{"compound": "CsCl-type ZnLa", "method": "rSCAN", "density of electronic states g(E) within roughly 0.2 eV on either side of the Fermi level [states/eV per atom]": 1.008, "avg. Fermi velocity v_F [10⁵ m/s]": 4.079}
{"compound": "monoclinic RuPt2CoSi4", "space_group": "Pm", "method": "LDA", "density of electronic states g(E) within roughly 0.2 eV on either side of the Fermi level [states/eV per atom]": 0.298, "largest single-site spin moment (m_max) [μB]": 0.000}
{"compound": "GeSi2C2", "space_group": "R3m", "system": "at 3 GPa", "method": "rev-vdW-DF2", "density of electronic states g(E) within roughly 0.2 eV on either side of the Fermi level [states/eV per atom]": 0.212}
{"compound": "ScTe", "space_group": "Fm-3m", "method": "PBEsol", "density of electronic states g(E) within roughly 0.2 eV on either side of the Fermi level [states/eV per atom]": 0.715, "avg. Fermi velocity v_F [10⁵ m/s]": 5.818, "ΔE relative to the NiAs-type structure [meV atom⁻¹]": 70.47}
{"compound": "orthorhombic TaZr2TiSi4", "space_group": "Pmm2", "method": "RPBE", "density of electronic states g(E) within roughly 0.2 eV on either side of the Fermi level [states/eV per atom]": 0.536}
{"compound": "monoclinic NiPd3Ge2Si2", "space_group": "Pm", "system": "+2% biaxial strain parallel to (001)", "method": "PBEsol", "density of electronic states g(E) within roughly 0.2 eV on either side of the Fermi level [states/eV per atom]": 0.251, "ΔE vs. the undeformed cell [meV atom⁻¹]": 7.558, "half-trace of the in-plane stress tensor (compression negative) [GPa]": 4.028}
{"compound": "tetragonal Bi2LaLi", "space_group": "P4/nmm", "system": "uniaxially strained by +1.5% along [110]", "method": "r²SCAN", "remark": "doubtful", "density of electronic states g(E) within roughly 0.2 eV on either side of the Fermi level [states/eV per atom]": 0.251, "ΔE vs. the undeformed cell [meV atom⁻¹]": 1.931}
{"compound": "cubic Zn3P2 (zinc phosphide)", "space_group": "Pn-3m", "method": "LDA", "density of electronic states g(E) within roughly 0.2 eV on either side of the Fermi level [states/eV per atom]": 0.150}
{"compound": "SrGeCO", "space_group": "P3m1", "method": "r²SCAN", "density of electronic states g(E) within roughly 0.2 eV on either side of the Fermi level [states/eV per atom]": 0.934, "avg. Fermi velocity v_F [10⁵ m/s]": 2.025}
{"compound": "NbS2", "system": "sheet, -3% uniaxial strain in its plane, at right angles to a shortest lattice vector", "method": "PBE", "density of electronic states g(E) within roughly 0.2 eV on either side of the Fermi level [states/eV per atom]": 0.844, "ΔE vs. the undeformed cell [meV atom⁻¹]": 7.724, "uniaxial stress (tension positive) [N/m]": -2.607}
{"compound": "tetragonal RuWN", "space_group": "P4/nmm", "system": "uniaxially strained by +2.4% along [100]", "method": "PBEsol", "density of electronic states g(E) within roughly 0.2 eV on either side of the Fermi level [states/eV per atom]": 0.693, "tension-positive uniaxial stress [GPa]": 11.22}
{"compound": "rhombohedral Ag2I3", "space_group": "R-3c", "system": "P = 4.5 GPa", "method": "r²SCAN", "density of electronic states g(E) within roughly 0.2 eV on either side of the Fermi level [states/eV per atom]": 0.900}
{"compound": "CrTe2 (chromium ditelluride)", "system": "two-dimensional (2D) nanosheet, uniaxial strain of -0.8% parallel to the shortest primitive vector", "method": "LDA", "density of electronic states g(E) within roughly 0.2 eV on either side of the Fermi level [states/eV per atom]": 0.628, "spin polarisation near the Fermi level [%]": 71.58, "largest single-site spin moment (m_max) [μB]": 2.946, "ΔE vs. the undeformed cell [meV atom⁻¹]": 0.353, "uniaxial stress (tension positive) [N/m]": -0.345}
{"compound": "orthorhombic NbTaB2", "space_group": "Amm2", "method": "PBE", "density of electronic states g(E) within roughly 0.2 eV on either side of the Fermi level [states/eV per atom]": 0.219, "avg. Fermi velocity v_F [10⁵ m/s]": 6.087}
{"compound": "rock salt praseodymium arsenide", "method": "PBEsol", "density of electronic states g(E) within roughly 0.2 eV on either side of the Fermi level [states/eV per atom]": 3.694, "avg. Fermi velocity v_F [10⁵ m/s]": 0.377, "spin polarisation near the Fermi level [%]": 97.26, "largest single-site spin moment (m_max) [μB]": 1.845}
{"compound": "trigonal BiAuSe2", "space_group": "P3m1", "method": "PBE+D3(BJ)", "density of electronic states g(E) within roughly 0.2 eV on either side of the Fermi level [states/eV per atom]": 0.255, "avg. Fermi velocity v_F [10⁵ m/s]": 4.114}
{"compound": "cubic PtNi", "space_group": "Pm-3m", "method": "PBE", "density of electronic states g(E) within roughly 0.2 eV on either side of the Fermi level [states/eV per atom]": 1.676, "avg. Fermi velocity v_F [10⁵ m/s]": 3.225}
{"compound": "tetragonal Ni3Co3Fe2", "space_group": "P-4m2", "method": "PBE", "density of electronic states g(E) within roughly 0.2 eV on either side of the Fermi level [states/eV per atom]": 0.737, "spin polarisation near the Fermi level [%]": -56.52, "largest single-site spin moment (m_max) [μB]": 2.704}
{"compound": "hexagonal SnFeMo", "space_group": "P6_3/mmc", "method": "PBE", "density of electronic states g(E) within roughly 0.2 eV on either side of the Fermi level [states/eV per atom]": 0.788, "largest single-site spin moment (m_max) [μB]": 2.108}
{"compound": "Ga4Sn3Ge", "space_group": "I-42m", "system": "on the lattice of Ga4Sn3Pb", "method": "RPBE", "remark": "doubtful", "density of electronic states g(E) within roughly 0.2 eV on either side of the Fermi level [states/eV per atom]": 0.472}
{"compound": "hexagonal TiAgSc2N4", "space_group": "P-6m2", "system": "-1% biaxial strain parallel to (0001)", "method": "revPBE", "density of electronic states g(E) within roughly 0.2 eV on either side of the Fermi level [states/eV per atom]": 0.167, "ΔE vs. the undeformed cell [meV atom⁻¹]": 1.910, "half-trace of the in-plane stress tensor (compression negative) [GPa]": -2.779}
{"compound": "trigonal Pb2SrSi2", "space_group": "P-3m1", "method": "PBEsol", "density of electronic states g(E) within roughly 0.2 eV on either side of the Fermi level [states/eV per atom]": 0.258, "unscreened plasma energy averaged over polarisation directions [eV]": 3.369, "intraband plasma energy for polarisation parallel to the basal plane [eV]": 3.940, "mean ρ_0 × λ over crystal directions [10⁻¹⁶ Ω m²]": 31.31, "in-plane ρ_0 × λ (⊥ c) [10⁻¹⁶ Ω m²]": 23.87}
{"compound": "orthorhombic Sn2Ni2Cu3Ag", "space_group": "Amm2", "system": "(010) biaxial strain, ε_∥ = +3%, ε_⊥ = 0", "method": "optB86b-vdW", "density of electronic states g(E) within roughly 0.2 eV on either side of the Fermi level [states/eV per atom]": 0.491}
{"compound": "PdNi3Ge4", "space_group": "Pm", "system": "-1.5% uniaxial strain along [001]", "method": "PBE", "density of electronic states g(E) within roughly 0.2 eV on either side of the Fermi level [states/eV per atom]": 0.317, "ΔE vs. the undeformed cell [meV atom⁻¹]": 1.155, "tension-positive uniaxial stress [GPa]": -1.713}